r²SCAN gives Zr4Ta2BiSb (P4/mmm) (2 + 2 superlattice) a calculated energy band gap of 0.00 eV.